Calculated properties

Q: What does HSE06 give for Re on the Pt site in orthorhombic platinum silicide (substituted fraction x = 1/16)?
A: The DOS near E_F (about ±0.4 eV) is 0.191 states/eV per atom.

Q: What does PBEsol give for neutral antisite Al on the Nb sublattice in TiAlNb2C4 in #2 (pure-element reservoirs, 32-atom supercell)?
A: The E_form is 2.51 eV.